Simulation summary

r²SCAN+rVV10 run on N2H4 adsorbate on a hydroxylated Y2O3(111) surface (bixbyite structure) with a bridging OH coverage of 3.1 per nm², 0.52 intact molecules per nm² finished: shortest interfacial N-Y bond, adsorbate N to substrate Y = 2.65 Å, shortest H-bond distance r(H···O), adsorbate N-H donor = 1.95 Å, largest change in d(N–H) from the free to the adsorbed molecule = 0.017 Å, largest change in N-N bond length on adsorption = 0.011 Å